First-principles data

With harmonic transition-state theory on RPBE//rev-vdW-DF2, we obtain for the surface reaction cyclo[CH2CH2CH2CHCH2CH2CHCH](ads) → cod(ads) + H(ads) on Rh(100) (cod: 1,5-cyclooctadiene) a decadic logarithm of the forward rate coefficient in s⁻¹ at 200 °C of 9.2, a decadic logarithm of the forward rate coefficient in s⁻¹ at 300 °C of 9.9, a decadic logarithm of the forward rate coefficient in s⁻¹ at 400 °C of 10.5 and a base-10 logarithm of the per-site reverse rate constant in s⁻¹ at 300 °C and unit coverages of 6.3.
Calculations on the Zr-Ca pair (ZrAl–CaAl) in aluminium nitride (charge -1, spin 1/2, about Cs symmetry, nucleus: Al with 4 N at 1.87 to 1.92 Å, 3.0 Å from the atom with the most spin) with r2SCAN on HSE06 geometries yield a ²⁷Al CQ of -2.65 MHz and a local spin population from Voronoi analysis of 0.017 electrons.
With r²SCAN, we obtain for diffusion of the pair of substitutional Cl and a vacancy on Al sites along the (211) twin boundary in θ-CuAl2 (remark: not checked against measurements) a defect segregation energy with respect to bulk CuAl2 (negative = bound) of -0.52 eV.
With r²SCAN, we obtain for an In atom (bonded to 6 O; 3.70 Å from the defect) at an O vacancy holding one H (charge -1; as H on metal; the missing O was bonded to 2 In and 2 Zn; nearest metals Zn at 1.8 Å, Zn at 2.0 Å, In at 2.1 Å, In at 2.6 Å and Zn at 3.8 Å) in amorphous InGaZnO4 (remark: not checked against measurements; a learned potential made the glass; it may ionize in a larger cell; metals trap two of the electrons, and in HSE06 such forms are almost never as stable as charge +1; without the cell's charged background, about 0.2 eV higher per unit of positive charge; with the core hole its sign may differ) an In 1s XPS binding energy shift (initial-state approximation) referenced to the mean of all In sites in the defect-free film of 0.02 eV and an initial-state chemical shift of the In 1s XPS binding energy from the same atom's defect-free value of -0.13 eV.
Calculations on a surface Ga atom (bonded to 3 O, and to Cl of the adsorbate; level with the adsorbate-free surface's top heavy atom; one of 2 alike) beside intact adsorbed HfCl4 on bare β-Ga2O3(010) (coverage 0.73 per nm²) with r2SCAN on r2SCAN+rVV10 geometries (remark: the surface is metastable, as it has a lower form; at best metastable, as a reacted form is lower; a bond of the surface opens) yield an atoms-in-molecules (AIM) charge on Ga in the ground state of 1.84 e, a q_Bader(Ga) with the core hole (hole charge included) of 2.18 e and a range of initial-state Ga 2p3/2 core-level shifts among like atoms (max − min) of 0.06 eV.
Calculations on C on N's site next to Si on N's site in beta-Si3N4 (P63/m) (charge -1, spin 1/2, on the N site with 3 Si at a mean 1.73 Å and the N site with 3 Si at a mean 1.73 Å, about C1 symmetry, nucleus: Si with 3 N at 1.74 to 1.79 Å and 1 C at 1.86 Å, 2.79 Å from the atom with the most spin) with r2SCAN on HSE06 geometries (remark: this charge is never the stable one) yield a local spin population from Voronoi analysis of 0.072 electrons.
With r2SCAN-D4//ωB97X-D3(BJ), we obtain for the metathesis reaction In(CH3)3 + SiF4 → In(CH3)2F + SiF3CH3 in the gas phase (remark: not checked against measurements) an enthalpy of activation at 298 K (singlet pathway, from separated reactants) of 48.9 kJ/mol.
With HSE06, we obtain for Re on Hf's site in HfO2 (Pca21) (remark: a further charge may be stable) a lowest stable charge state of -5 e.
With LAK on r2SCAN geometries, we obtain for heavily selenium-doped β-Ga2O3 (C2/m) with dopants occupying 5.56% of the oxygen sites (3.2×10²¹ atoms/cm³) (neutral-dopant supercell, site adjacent to 3 Ga atoms (1 on tetrahedral sites), cell held at the pristine r2SCAN lattice, spin-orbit coupling omitted) (remark: not checked against measurements; the valence band edge is ill-defined) a computed mean energy of the second-lowest impurity band in the gap relative to the VBM of 0.64 eV, a computed lower edge of the second-lowest in-gap impurity band relative to the valence band maximum of 0.43 eV, a computed E_top(second-lowest impurity band, in gap) − E_VBM of 0.85 eV, a filling of the second-lowest dopant-induced band in the gap of 100 %, a Se-projected weight of the second-lowest impurity band within the bandgap of 35 % and a selenium-neighbour weight of the 2nd-lowest impurity band in the gap of 11 %.
Calculations on Fe/V(110), single adatom at a close-packed step with PBEsol (remark: the adatom is metastable, as it's lower once it enters or rearranges the surface; functionals disagree on its spin) yield an adatom energy at the step bottom relative to the terrace of -0.705 eV.
With r²SCAN, we obtain for Y migration by the vacancy mechanism in NbSi2 (P6222) (on Nb's site, paired with a vacancy of Nb) (remark: not checked against measurements; an upper bound; activation energies built on it missed their lab check) an energy barrier for migration parallel to [001] of 4.74 eV, an upper bound on the migration barrier for three-dimensional diffusion of 4.98 eV and a maximum saddle-point energy of the dopant-moving jumps, with the lowest dopant–vacancy pair as zero of 3.90 eV.
Calculations on gaseous RuO(CH3CH(CH3)O)F3 with r2SCAN-D4//ωB97X-D3(BJ) yield a ΔEST (triplet minus singlet) of 8.5 kJ/mol.